p(2×1)-O/Mo(110) (0.5 ML, threefold hollow), surface Mo atom (bonded to O, H and 10 Mo; 1.2 Å below the adsorbate-free surface's top heavy atom; one of 2 alike) beside reacted SiH3(NiPr2) (split into C6H16NSi (on O) and H (on Mo)), adsorbate coverage of 0.89 per nm²; r2SCAN+rVV10 (remark: other products may be lower); Mo–O bond length: 2.05 Å; Mo–H bond length: 2.14 Å; minimum Mo–Mo bond length: 2.60 Å; maximum Mo–Mo bond length: 3.21 Å